Task: estimate the HSE06 on r2SCAN geometries result for a Ga atom (bonded to 4 O at 1.84 to 1.85 Å) in InGaZnO4 in a low-density amorphous state at 5.53 g/cm³ (defect-free, melt-quenched sample 3) (remark: such values missed their lab check; a learned potential made the glass).
Answer: quadrupole coupling C_Q of ⁷¹Ga 12.5 MHz